At the r2SCAN level, Pd12In3Al [P4/mmm] shows a states at the Fermi level of 0.71 per eV per atom.
At the r2SCAN level, ScMnRhPd intermetallic [F4̄3m] shows a calculated band gap of 0.00 eV.
At the r2SCAN level, Sr3Ag2In7 [R-3m] shows an absorption of a small sphere in water (400 to 700 nm) of 18 μm²/μm³ and an absorption of a small sphere in water (700 to 1350 nm) of 4.1 μm²/μm³.
At the r2SCAN level, ScNi6As4 [P-6m2] shows a states at the Fermi level of 0.46 per eV per atom.
At the r2SCAN level, La₃Pd₈Ga₃ intermetallic [C2/m] shows a resistivity times mean free path along worst axis of 31.5 ×10⁻¹⁶ Ω m².
According to r2SCAN+rVV10, defect chalcopyrite ZnIn₂Te₄ has an electrons per atom (filled shells, Zn 3d) of 10, a band centre from the valence band top (filled shells, Zn 3d) of -6.85 eV, an electrons per atom (filled shells, In 5s) of 1.1, a band centre from the valence band top (filled shells, In 5s) of -5.97 eV, an electrons per atom (filled shells, In 5p) of 1.8 and an electrons per atom (filled shells, Te 5s) of 1.8.
According to r2SCAN+U, the magnesium titanium oxide MgTi₂O₄ [P1] has a hole mass (along b) of 2.2 m_e.
At the r2SCAN level, the silver aluminum chromium sulfide Ag₂AlCr₂S₆ [C2/m] shows an elastic constant (C11) of 112 GPa, an elastic constant (C12) of 33.4 GPa, an elastic constant (C13) of 31.6 GPa, an elastic constant (C22) of 118 GPa, an elastic constant (C23) of 23.7 GPa and an elastic constant (C33) of 170 GPa.
According to r2SCAN, Pt₁₂Sn₃Bi intermetallic [P4/mmm] has an electrons per atom (filled shells, Bi 6s) of 1.8, a band centre from the Fermi level (filled shells, Bi 6s) of -11.72 eV, an electrons per atom (filled shells, Bi 6p) of 2.9 and a band centre from the Fermi level (filled shells, Bi 6p) of -5.78 eV.
At the r2SCAN+rVV10 level, the cesium thallium neptunium selenide Cs₃TlNp₂Se₆ [C2/m] shows a field gradient Vzz (Tl) of 12.8 ×10²¹ V/m² and a field gradient's asymmetry (Tl) of 0.35.
According to r2SCAN+rVV10, RbBiTeSe [R3m] has an electron mass (in the ab plane) of 0.14 m_e and an electron mass (along c) of 1.1 m_e.
At the r2SCAN level, Mg₂Ag₄Sn intermetallic [Immm] shows a mean Bader charge (Mg) of 1.53 e, a mean Bader charge (Ag) of -0.57 e and a mean Bader charge (Sn) of -0.79 e.